First-principles data

Calculations on GeSbAsTe in No. 160 with vdW-DF3-opt2 yield a net magnetic moment μ of 0.00 μB per atom.
With r2SCAN+rVV10, we obtain for SO2 in No. 41 a net magnetic moment μ of 0.00 μB per atom.
Calculations on NaLiB3O in No. 139 with r2SCAN+rVV10 yield a net magnetic moment μ of 0.00 μB per atom.
Calculations on Rb3CrI5Cl in No. 6 with r2SCAN+rVV10 yield a net magnetic moment μ of 0.00 μB per atom.
With r2SCAN+rVV10, we obtain for BaSi3P2Se4 in No. 5 a net magnetic moment μ of 0.00 μB per atom.
Calculations on TiRuIrO6 in No. 102 with DFT (r2SCAN) yield a net magnetic moment μ of 0.11 μB per atom.
With r2SCAN+rVV10, we obtain for CsPbCl3 in No. 74 a net magnetic moment μ of 0.00 μB per atom.
Calculations on AlSeI in No. 31 with r2SCAN+rVV10 yield a net magnetic moment μ of 0.00 μB per atom.
Calculations on YPdSi in Pnma with DFT (r2SCAN) yield a net magnetic moment μ of 0.00 μB per atom.
Calculations on In4V3ReO14 in R-3m with r2SCAN+U yield a net magnetic moment μ of 0.00 μB per atom.
With hybrid DFT (HSE06), we obtain for CuGa2AsTe2 in No. 119 a net magnetic moment μ of 0.00 μB per atom.
With r2SCAN+rVV10, we obtain for Rb2PtI2Cl4 in I4/mmm a net magnetic moment μ of 0.00 μB per atom.
Calculations on CaRe2B2 in No. 139 with DFT-PBE yield a net magnetic moment μ of 0.00 μB per atom.
Calculations on MnNi2 in No. 227 with DFT-PBE yield a net magnetic moment μ of 0.00 μB per atom.
With r2SCAN+rVV10, we obtain for CrTiNb2O8 in No. 44 a net magnetic moment μ of 0.00 μB per atom.
Calculations on YZn3P3 in No. 194 with hybrid DFT (HSE06) yield a net magnetic moment μ of 0.00 μB per atom.